r2SCAN on HSE06 geometries gives the manganese-nitrogen pair ($\mathrm{Mn_{Ga}}$–$\mathrm{N_{i}}$) in alpha-gallium nitride (charge -1, spin 2, about Cs symmetry, nucleus: Ga with 4 N at 1.91 to 1.97 Å, 3.26 Å from the atom with the most spin) a ⁶⁹Ga quadrupole coupling constant of -14.1 MHz and a ∫(ρ↑ − ρ↓) dV over the atom's Voronoi cell of 0.008 electrons.

PBEsol on HSE06 geometries gives the aluminum-titanium pair ($\mathrm{Al_{Ga}}$–$\mathrm{Ti_{Ga}}$) in beta-gallium(III) oxide (C2/m, no. 12) (charge 0, spin 1/2, on the Ga site with 6 O at a mean 2.00 Å and the Ga site with 6 O at a mean 2.00 Å, about C1 symmetry, nucleus: Ga with 4 O at 1.83 to 1.87 Å, 3.29 Å from the atom with the most spin) (remark: the sign means little, as η is near 1) a ⁶⁹Ga quadrupole coupling constant of 14.8 MHz.